| formula | space group | functional | result |
|---|---|---|---|
| Pd4AlSn | Pnma | r2SCAN | mean atoms-in-molecules (AIM) charge on Pd -0.65 e; mean atoms-in-molecules (AIM) charge on Al 1.90 e; mean atoms-in-molecules (AIM) charge on Sn 0.70 e |
| cesium oxotetrafluorovanadate(V) (CsVOF4) | #62 | r2SCAN | mean atoms-in-molecules (AIM) charge on Cs 0.96 e; mean atoms-in-molecules (AIM) charge on V 2.46 e; mean atoms-in-molecules (AIM) charge on O -0.74 e; mean atoms-in-molecules (AIM) charge on F -0.67 e |
| barium lanthanum bismuth oxide Ba10LaBi9O30 | #2 | r2SCAN | mean atoms-in-molecules (AIM) charge on Ba 1.60 e; mean atoms-in-molecules (AIM) charge on La 2.11 e; mean atoms-in-molecules (AIM) charge on Bi 2.29 e; mean atoms-in-molecules (AIM) charge on O -1.29 e |
| MgPt7Ge2Bi2 | #139 | r2SCAN | mean atoms-in-molecules (AIM) charge on Mg 1.67 e; mean atoms-in-molecules (AIM) charge on Pt -0.64 e; mean atoms-in-molecules (AIM) charge on Ge 0.70 e; mean atoms-in-molecules (AIM) charge on Bi 0.71 e |
| ZrMo2Fe9 | R-3m | r2SCAN | mean atoms-in-molecules (AIM) charge on Zr 1.64 e; mean atoms-in-molecules (AIM) charge on Mo 0.29 e; mean atoms-in-molecules (AIM) charge on Fe -0.25 e |
| C13H13N3OS | #4 | r²SCAN+rVV10 | mean atoms-in-molecules (AIM) charge on C 0.15 e; mean atoms-in-molecules (AIM) charge on H 0.17 e; mean atoms-in-molecules (AIM) charge on O -1.22 e; mean atoms-in-molecules (AIM) charge on N -0.99 e; mean atoms-in-molecules (AIM) charge on S -0.05 e |
| AgNi3O2F6 | #164 | r²SCAN+U | mean atoms-in-molecules (AIM) charge on Ag 1.13 e; mean atoms-in-molecules (AIM) charge on Ni 1.56 e; mean atoms-in-molecules (AIM) charge on O -0.86 e; mean atoms-in-molecules (AIM) charge on F -0.68 e |
| I2Cl | #5 | r²SCAN+rVV10 | mean atoms-in-molecules (AIM) charge on I 0.20 e; mean atoms-in-molecules (AIM) charge on Cl -0.40 e |
| scandium copper carbide Sc3CuC4 | #71 | r2SCAN | mean atoms-in-molecules (AIM) charge on Sc 1.66 e; mean atoms-in-molecules (AIM) charge on Cu -0.01 e; mean atoms-in-molecules (AIM) charge on C -1.24 e |
| PtI3 | C2/c | r²SCAN+rVV10 | mean atoms-in-molecules (AIM) charge on Pt 0.03 e; mean atoms-in-molecules (AIM) charge on I -0.01 e |
| HfWMn2 intermetallic | #123 | r2SCAN | mean atoms-in-molecules (AIM) charge on Hf 1.21 e; mean atoms-in-molecules (AIM) charge on W 0.04 e; mean atoms-in-molecules (AIM) charge on Mn -0.63 e |
| SrMg2Au2 intermetallic | #139 | r2SCAN | mean atoms-in-molecules (AIM) charge on Sr 1.42 e; mean atoms-in-molecules (AIM) charge on Mg 1.46 e; mean atoms-in-molecules (AIM) charge on Au -2.17 e |
| YMgCo intermetallic | #12 | r2SCAN | mean atoms-in-molecules (AIM) charge on Y 1.37 e; mean atoms-in-molecules (AIM) charge on Mg 0.47 e; mean atoms-in-molecules (AIM) charge on Co -1.83 e |
| Ca5Pd2Ga | I4/mcm | r2SCAN | mean atoms-in-molecules (AIM) charge on Ca 1.27 e; mean atoms-in-molecules (AIM) charge on Pd -1.84 e; mean atoms-in-molecules (AIM) charge on Ga -2.67 e |
| potassium thallium chloride K2Tl3Cl5 | #12 | r²SCAN+rVV10 | mean atoms-in-molecules (AIM) charge on K 0.86 e; mean atoms-in-molecules (AIM) charge on Tl 0.70 e; mean atoms-in-molecules (AIM) charge on Cl -0.77 e |
| BaIrZn3 intermetallic | #129 | r2SCAN | mean atoms-in-molecules (AIM) charge on Ba 1.32 e; mean atoms-in-molecules (AIM) charge on Ir -1.39 e; mean atoms-in-molecules (AIM) charge on Zn 0.03 e |